First-principles data

Task: estimate the HSE06 result for a Si vacancy with added H near the interface of SiO2 on Si(001) (model 3) (at a depth of 3.4 Å in the Si from interface 1) (remark: one site in one model; its rebonding leaves an atom further out short of a bond).
Answer: Hirshfeld spin population of the most spin-polarized atom, Si, charge state 0 0.57 μB

Task: estimate the HISS result for a Mg-for-Ge substitution in hexagonal germanium(IV) oxide (spin state with total moment 1 μB for defect charge -1 and 0 μB for defect charge -2) (remark: such values missed their lab check).
Answer: energy released on relaxing charge state -1 from the equilibrium geometry of charge state -2 to its own 1.30 eV, Huang–Rhys factor in charge state -1, starting from the geometry of charge state -2 39, effective mode energy in charge state -1, one-dimensional -1/-2 configuration coordinate 28 meV, energy released on relaxing charge state -2 from the equilibrium geometry of charge state -1 to its own 1.52 eV, Huang–Rhys factor in charge state -2, starting from the geometry of charge state -1 39 and effective mode energy in charge state -2, one-dimensional -1/-2 configuration coordinate 34 meV

Q: What does harmonic transition-state theory on RPBE//rev-vdW-DF2 give for the reaction Ru(acac)3* → Ru(CH3C(O)CC(CH3)O)(acac)2* + H* on Al-terminated RuAl(100) precovered with 22.3 Ru per nm² (1.61 nm² cell, acac: acetylacetonate) (remark: the search may have missed a lower arrangement of the layer; may be too fast, as any rise to the separated fragments isn't counted)?
A: The log₁₀ of the forward rate constant kf (s⁻¹) at 200 °C is 3.3, the log₁₀ of the forward rate constant kf (s⁻¹) at 300 °C is 5.1, the log₁₀ of the forward rate constant kf (s⁻¹) at 400 °C is 6.4 and the log10 of the probability of reaction per surface impingement from the gas at 300 °C is 0.0.

Q: What does r²SCAN+rVV10//rev-vdW-DF2 give for the reaction HI* → H* + I* on Ni/Si-terminated NiSi(111) precovered with 6.0 I per nm² (1.16 nm² cell) (remark: the same calculation in rev-vdW-DF2 missed its lab check on clean surfaces' barriers; an adsorbed state may be short-lived)?
A: The reaction barrier measured from the adsorbed reactant is 0.73 eV.

Task: estimate the r²SCAN on HSE06 geometries result for a La-for-Zr substitution in monoclinic zirconium(IV) oxide (charge +2, spin 3/2, about C1 symmetry, nucleus: O with 3 Zr at 2.09 to 2.27 Å and 1 O at 2.31 Å, 8.04 Å from the atom with the most spin) (remark: a lower, rearranged state exists; in a test radical the isotropic part was over 25% off the all-electron value).
Answer: isotropic ¹⁷O HFCC -23.4 MHz and electron–nuclear dipolar coupling constant T for ¹⁷O (A∥ = A_iso + 2T) -21.4 MHz

Q: What does harmonic transition-state theory on rev-vdW-DF2 give for the surface reaction SiH3CH3* → CH3* + SiH3* on CoSi(100) (Co/Si termination) precovered with 0.6 iPr-dad/nm² (1.56 nm² cell, iPr-dad: 1,4-diisopropyl-1,4-diazabutadiene) (remark: this method missed its lab check on clean surfaces' barriers; an adsorbed state may be short-lived; it may split as it lands; the barrier may be too high, as the path starts above the reactants' lowest state)?
A: The log₁₀ of the forward rate constant kf (s⁻¹) at 200 °C is -0.7, the log₁₀ of the forward rate constant kf (s⁻¹) at 300 °C is 1.5 and the log₁₀ of the forward rate constant kf (s⁻¹) at 400 °C is 3.1.

Task: estimate the r2SCAN result for Cl_Ni at the Si-terminated NiSi2(111)/Ta-terminated WC-type TaN(0001) coincidence interface (Γ = 1/0.88 atoms/nm², 7:12 interface supercell, twisted by 10.9°, TaN lattice strained -1% and -1%) (remark: not checked against measurements; an idealized interface, with no sites tried inside the TaN; the solute relaxes over 1 Å off that site).
Answer: E_seg,min (from a substitutional site in bulk NiSi2, negative if bound) -2.60 eV

Task: estimate the r2SCAN result for interstitial Co in MgZnO2 in Pmc21 (an ordered alloy).
Answer: net atomic charge of Co from Bader analysis, defect charge state +2 1.21 e, net atomic charge of Co from Bader analysis, defect charge state +1 0.67 e and net atomic charge of Co from Bader analysis, defect charge state 0 0.33 e

Task: estimate the rev-vdW-DF2//r²SCAN+rVV10 result for the reaction SnCl3* + H* → SnCl2* + HCl(g) (elimination from an adsorbed fragment; the group's Cl leaves with the other site's H) at the two atoms of one dimer (Ge-SnCl3 and Ge-H) on otherwise H-covered Ge(001)-2×1 (2.56 nm² cell) (remark: not checked against measurements; no saddle was found; the path's product lies well above the lowest; the surface rearranged as it relaxed).
Answer: activation energy Ea 1.66 eV

Task: estimate the optB88-vdW//rev-vdW-DF2 result for the reaction ScCp3* → Sc(cyclo[CCHCHCHCH])Cp2* + H* on Sc/Si-terminated ScSi(010) (axes c < a < b) (remark: the same calculation in rev-vdW-DF2 missed its lab check; an adsorbate's ring lies on the surface, and has nearly left its metal).
Answer: reaction barrier measured from the adsorbed reactant 0.41 eV

Q: What does r²SCAN+rVV10 give for the etch step *Ga + *NH2 + HF(g) + H2O(g) → *Ga-F + H2O(g) + NH3(g) (HF turning NH2 into NH3, with H2O as the proton's relay) on (10-10) surface of GaN with one NH2 bonded to each outermost gallium atom and one H to each outermost nitrogen atom (A_cell = 0.99 nm²) (remark: not checked against measurements)?
A: The kinetic barrier relative to an intermediate state is 0.34 eV, the transition-state energy relative to the separated reactants is -1.43 eV and the activation energy Ea of the reverse reaction from an intermediate is 0.27 eV.

Task: estimate the LDA result for a 6-layer stack of WS2 in AbA BcB AbA BcB CaC AbA stacking (sites lettered from the bottom, anions in capitals) (remark: not checked against measurements).
Answer: a (constrained to the monolayer lattice constant aML) 3.131 Å, potential step (top vacuum minus bottom vacuum) -238.8 mV and vertical 2D polarization (up is positive) -2.114 pC/m

Task: estimate the r²SCAN+rVV10 result for a gain peak (mostly the C-H stretch of CH3 bonded to Mo and Si) in the infrared difference spectrum (after less before, reacting groups only, field normal to the surface, 20 cm-1 line width) of the step SiMe3(NMe2) → SiMe3* + NMe2* on clean Mo(110) surface (1.1 nm² per periodic cell) (remark: not checked against measurements; the product may have lower forms).
Answer: integrated absorption intensity A gained per cell, as for one IR line of equal height 11 km/mol

Q: What does LAK on r²SCAN geometries give for a Ga atom (bonded to 4 O; 2.89 Å from the defect) at an O vacancy with one H 2.3 Å away (charge -1; as H on metal; the missing O was bonded to 2 In and 1 Ga; the metals nearest to the vacant site are Ga at 1.4 Å, In at 1.8 Å, In at 2.2 Å, Ga at 3.3 Å and Zn at 3.5 Å) in melt-quenched amorphous InGaZnO4 (quench rate 3 K/ps) (remark: such values missed their lab check; a learned potential made the glass; metals trap two of the electrons, and in HSE06 such forms are almost never as stable as charge +1)?
A: The NQCC C_Q for Ga-71 is 12.1 MHz.

Task: estimate the r2SCAN result for a Ga atom (bonded to 5 O; to 4 O without the defect; 3.58 Å from the defect) at interstitial H (charge -1; as H on metal; nearest metals Ga at 1.6 Å, In at 2.1 Å, Zn at 2.9 Å, Zn at 3.4 Å and Zn at 3.4 Å) in In-Ga-Zn oxide (amorphous, 1:2:1 metal atomic ratio) (remark: such values missed their lab check; a learned potential made the glass; usually not the lowest form at this charge; includes a lasting rearrangement of the glass; the sign means little, as η is near 1).
Answer: NQCC C_Q for Ga-71 -16.0 MHz and quadrupolar asymmetry parameter ηQ 0.94

Q: What does RPBE//rev-vdW-DF2 give for the reaction N2H4* → 2 NH2* on Ru(10-15) precovered with 2.2 tmm per nm² (1.35 nm² cell, tmm: trimethylenemethane) (remark: the layer has a lower arrangement that the search missed; counts from the reactant's rearranged layer; the search may have missed a lower arrangement of the layer)?
A: The reverse activation barrier from the separately adsorbed products is 3.49 eV and the change in apparent activation energy relative to the clean surface, both measured from the gas phase is 0.43 eV.

Task: estimate the HSE06 on r²SCAN geometries result for an O atom (bonded to 1 In, 1 Ga and 2 Zn at 1.94 to 2.14 Å) in In-Ga-Zn oxide (amorphous, 2:1:3 metal atomic ratio) (defect-free, melt-quenched sample 6) (remark: such values missed their lab check; a learned potential made the glass; the sign means little, as η is near 1).
Answer: ¹⁷O QCC (C_Q) 4.13 MHz

Q: What does LAK ΔSCF on r²SCAN geometries give for a Si atom (bonded to 1 H at 1.50 Å and 3 O at 1.60 to 1.71 Å; bonded to the added H; 2.6 Å into the amorphous SiO2 from the electrode's outer plane) at H on O's site (2.0 Å into the amorphous SiO2 from the electrode's outer plane) in a stack of TiN(001)–amorphous SiO2–TiN(001) junction with O added at an areal density of 1.7 nm⁻² (remark: atoms' shifts narrowly missed their lab check; one small model of the interface; the frozen core made Si's shifts 12% too large in test molecules)?
A: The defect-induced shift in the Si 2p binding energy of the same atom is -0.60 eV.

Task: estimate the r²SCAN+rVV10 result for the reaction Pd* + 2 Cl* + 2 Hacac(g) → Pd vacancy + Pd(acac)2(g) + 2 HCl(g) at a top Pd atom (originally bonded to 4 Cl) on α-PdCl2(110) (1.55 nm² cell) (remark: this method missed its lab check on which materials etch).
Answer: overall ΔE per removed atom 3.82 eV

Q: What does r2SCAN give for a Ga atom (bonded to 5 O at 1.87 to 1.99 Å) in Ga2O3 in the amorphous phase (defect-free, melt-quenched sample 8) (remark: such values missed their lab check; a learned potential made the glass; the sign means little, as η is near 1)?
A: The NQCC C_Q for Ga-71 is 21.7 MHz and the quadrupolar asymmetry parameter ηQ is 0.96.

Task: estimate the B3LYP-D4/C-PCM with 12 explicit outer waters result for the aqueous [Sn(NO3)2(H2O)2] complex (roughly pentagonal pyramidal, singlet, ligand bound by 4 O; ligand, in any protonation state: nitrate).
Answer: average Sn–O(ligand) bond length 2.599 Å, average Sn–O distance to the coordinated water molecules 2.478 Å, number of hydrogen bonds donated to outer-sphere water molecules 4 and number of hydrogen bonds donated to the solute by outer-shell water molecules 5

Q: What does r²SCAN ΔSCF on HSE06 geometries give for an O atom (bonded to 4 Hf at 2.09 to 2.49 Å; 4.8 Å into the amorphous HfO2 from the SiO2/HfO2 interface nearest the channel's lower face) in a stack of HfO2/SiO2 gate stack on Si0.5Ge0.5(001) biaxially strained to Si (remark: atoms' shifts narrowly missed their lab check; one small model of the interface; the alloy is an ordered stand-in; a final state kept from drawing electrons into an empty level; includes this model's interface dipole)?
A: The O 1s core-level shift relative to the mean binding energy inside the amorphous SiO2 on the channel's top face is -0.89 eV.

Task: estimate the ωB97M-V/SMD//B3LYP-D4 result for Ga–P oxidation by H2O2(aq) in GaP modeled as the Ga(OH)2(H2O)-PH2 cluster (with 1 more explicit water and 1 M etchant, oxidation over multiple steps) (remark: this method missed its lab check; the change with temperature is unreliable; B3LYP-D4 and ωB97M-V disagree, so the saddle may be misplaced; probably too high, as this functional overestimates saddles with a long O-O bond; the metal has fewer neighbors than in many solids, so may react far more easily than its film; the metal may hold too few waters; ωB97M-V's barriers on metals are below measured ones).
Answer: Gibbs free energy barrier at 80 °C (largest rise from the reactants or any preceding minimum) 111.7 kJ/mol and log10 of the Eyring rate constant per bond (s⁻¹) at 80 °C and 1 M etchant -3.7

Task: estimate the r²SCAN+rVV10 result for wz-GaN:Li,Ta with 8.33% Li and 8.33% Ta as percentages of all cation sites (zero external stress, single Ga40Li4Ta4N48 SQS cell, concerted ferroelectric switching via layered hexagonal geometry) (remark: not checked against measurements).
Answer: ferroelectric switching energy barrier 269.9 meV per formula unit, energy difference between the reversed and initial states at fixed dopant positions -6.2 meV per formula unit and ferroelectric polarization Ps along c, half of the total reversal 2P_s 122.5 μC/cm2

Task: estimate the DD-r²SCAN result for a K-for-Al substitution in wurtzite aluminium nitride in P63mc, hexagonal (spin state with total moment 0 μB for defect charge 0 and 1 μB for defect charge -1) (remark: the spin is unsure; may be a broken-symmetry spin state; such values missed their lab check).
Answer: energy released on relaxing charge state 0 from the equilibrium geometry of charge state -1 to its own 0.91 eV, Huang–Rhys factor in charge state 0, starting from the geometry of charge state -1 19, effective mode energy in charge state 0, one-dimensional 0/-1 configuration coordinate 40 meV, energy released on relaxing charge state -1 from the equilibrium geometry of charge state 0 to its own 0.92 eV, Huang–Rhys factor in charge state -1, starting from the geometry of charge state 0 19 and effective mode energy in charge state -1, one-dimensional 0/-1 configuration coordinate 43 meV

Task: estimate the LAK ΔSCF on r²SCAN geometries result for an In atom (with a share of the trapped electrons; neighbours O at 2.16, 2.19, 2.24, 2.28 and 2.30 Å; nearest metal In at 3.06 Å; 2.09 Å from the defect) at an O vacancy with one H 2.8 Å away (charge -1; as H on metal; the missing O was bonded to 4 In; the metals nearest to the vacant site are In at 1.8 Å, In at 2.1 Å, In at 2.1 Å, In at 2.6 Å and In at 3.7 Å) in In2O3 in the amorphous phase (remark: not checked against measurements; a learned potential made the glass; it may ionize in a larger cell; metals trap two of the electrons, and in HSE06 such forms are almost never as stable as charge +1; without the cell's charged background, about 0.2 eV higher per unit of positive charge).
Answer: In 3d core-level binding energy shift relative to the In average in the defect-free film 0.11 eV

Task: estimate the RPBE result for a single In atom adsorbed on Nb(110) (remark: the same calculation in r2SCAN+rVV10 missed its lab check on barriers).
Answer: hopping barrier along the easiest diffusion direction 0.078 eV

Q: What does LC-ωPBE-D3(BJ)/SMD//B3LYP-D4 give for the aqueous cleavage of the Si-N bond of SiF3-NHBH2 (a cluster model of SiBN) by OH⁻ (3 further explicit waters, etchant at 1 mol/L, associative path) (remark: this method missed its lab check; ωB97M-V's Si-N barriers are far below those from measured etch rates)?
A: The Gibbs free energy barrier at 25 °C (largest rise from the reactants or any preceding minimum) is 93.6 kJ/mol and the log10 of the Eyring rate constant per bond (s⁻¹) at 25 °C and 1 M etchant is -3.6.

Task: estimate the r²SCAN+rVV10 result for the ligand transfer F* + AlH(CH3)2 → H* + AlF(CH3)2, which hands H to a top Al atom (originally bonded to 4 F and 2 O) on amorphous AlOF (1.39 nm² cell) (remark: one site of one small amorphous model; the starting site has a lower form).
Answer: ZPVE correction to the adsorption energy before reaction 0.11 eV

Q: What does r²SCAN-D4//ωB97X-D3(BJ) give for the gas-phase ligand exchange PtHCl(CO)2 + SiH4 → PtH2(CO)2 + SiH3Cl (remark: not checked against measurements)?
A: The H(TS) − ΣH(isolated starting reactants) at 298 K for step 2 of 2 on the singlet path is 76.3 kJ/mol.

Task: estimate the r²SCAN on r²SCAN+rVV10 geometries result for the adsorbed product of the step O-H* + Ti(NMe2)4 → O-Ti(NMe2)3* + HNMe2 on La2O3(0001) (hexagonal, hydroxylated, 10.0 OH/nm²) (coverage = 0.83/nm2) (remark: one of several forms of this termination; the surface is metastable, as it has a lower form; the product may have lower forms).
Answer: adsorption-induced vacuum level shift ΔE_vac (relative to the surface without adsorbate) 0.52 eV

Task: estimate the HSE06 result for a Zn vacancy adjacent to a S-for-O substitution in wurtzite zinc monoxide (charge +1, spin 1/2, about C1 symmetry, nucleus: O with 3 Zn at 1.94 to 1.96 Å, 2.44 Å from the atom with the most spin).
Answer: isotropic ¹⁷O HFCC -106 MHz, electron–nuclear dipolar coupling constant T for ¹⁷O (A∥ = A_iso + 2T) -45.5 MHz, ¹⁷O quadrupole coupling constant -3.08 MHz, electric field gradient asymmetry parameter 0.21, spin-up minus spin-down electron count in the atom's Voronoi cell 0.282 electrons and integrated s spin density inside the atomic PAW sphere 0.014 electrons